Computed values

A 2D sheet of ordered W0.5Mo0.5S2 (strained +2% along both in-plane axes) was studied in PBE, where its electron affinity equals 4.41 eV.